Compound, Symmetry, Theory, Bulk modulus [GPa]
TiAuIn, "F-43m, cubic", PET-OMAD-S (machine-learned potential), 121
Ba₂PdH₄, "I4/mmm, tetragonal", PBEsol, 34
Sc₂InS, "R3m, rhombohedral", PBEsol, 81
Sc2Al3AgSe8, Imm2, PBEsol, 68